| compound | symmetry | theory | remark | bulk modulus [GPa] | measured |
|---|---|---|---|---|---|
| C$_{3}$Ge$_{5}$ | R3m, no. 160 | MACE-MPA-0 (machine-learned potential) | - | 69 | - |
| GeSi$_{3}$Sn$_{6}$ | R3m, no. 160 | PET-OMAD-S (machine-learned potential) | - | 51 | - |
| La2CuAgGe2 | P-6m2 | MACE-MPA-0 (machine-learned potential) | - | 63 | - |
| O$_{4}$PtSr$_{3}$ | I4/mmm, no. 139 | MACE-MPA-0 (machine-learned potential) | - | 91 | - |
| MgO$_{6}$WZn$_{2}$ | R3, no. 146 | PET-OMat-S (machine-learned potential) | - | 143 | - |
| BeHgZn2S4 | R3m | MACE-MPA-0 (machine-learned potential) | - | 66 | - |
| Al$_{2}$CoRu | Cmmm, no. 65 | MACE-MPA-0 (machine-learned potential) | - | 188 | - |
| MoAu5 | Cmmm | DFT-HSE06 | not the ground state | 135 | - |
| As$_{2}$CuGa$_{3}$Se$_{2}$ | P-4m2, no. 115 | PET-OMAD-S (machine-learned potential) | - | 65 | - |
| Ba$_{2}$CuZn | R3m, no. 160 | r2SCAN+D3(BJ) | - | 16 | - |
| CdPRb | P6$_{3}$/mmc, no. 194 | GAM | - | 26 | - |
| CGe$_{7}$ | Pmm2, no. 25 | PET-OMat-S (machine-learned potential) | - | 69 | - |
| Ag$_{2}$BaGeSSe$_{3}$ | P1, no. 1 | PET-OMat-S (machine-learned potential) | - | 31 | - |
| CuSnSr | P6$_{3}$/mmc, no. 194 | PET-OMAD-S (machine-learned potential) | - | 42 | - |
| Al$_{4}$GaSb$_{5}$ | I-4, no. 82 | DFT-PBEsol | - | 53 | - |
| Br$_{4}$CsRb | C2/m, no. 12 | DFT-PBEsol | - | 10 | - |
| Cu$_{2}$NaRbSe$_{2}$ | P-3m1, no. 164 | PET-OMat-S (machine-learned potential) | - | 37 | - |
| BrCl$_{2}$K | R-3m, no. 166 | DFT-r2SCAN | - | 15 | - |
| Mg2CdSc6Hg3 | Cmmm | PET-OMat-S (machine-learned potential) | - | 64 | - |
| NiPd$_{2}$Ti$_{2}$ | Cm, no. 8 | DFT-PBEsol | - | 180 | - |
| Mo$_{2}$Ti | Fmmm, no. 69 | DFT-r2SCAN | - | 208 | - |
| CdCl$_{6}$KSb | P312, no. 149 | optPBE-vdW | - | 19 | - |
| NaAgMgSiTe4 | I-4 | PET-OMat-S (machine-learned potential) | - | 29 | - |
| Ir$_{2}$Ni | Immm, no. 71 | DFT-PBEsol | - | 338 | - |
| Y3Au2Ga | P4/mmm | PET-MAD-S 1.6 (machine-learned potential) | - | 73 | - |
| Al$_{7}$As$_{5}$PSb | R3m, no. 160 | DFT-PBEsol | - | 70 | - |
| NaCl-type barium monoselenide | - | DFT-PBEsol | - | 40 | bulk modulus = 36 GPa (NaCl type, mean cation polyhedral modulus, equals crystal's by symmetry) |
| Re$_{3}$Ti$_{5}$ | P4/mmm, no. 123 | DFT-PBEsol | - | 182 | - |
| AgCs$_{2}$Se$_{4}$Ta | Fddd, no. 70 | DFT-PBEsol | - | 16 | - |
| AgAlCoNi | Pmm2, no. 25 | EAM (force field) | - | 114 | - |
| HfIrLiSn | F-43m, no. 216 | PET-OMAD-S (machine-learned potential) | - | 145 | - |
| AlLa$_{2}$Si | Amm2, no. 38 | MACE-MPA-0 (machine-learned potential) | - | 48 | - |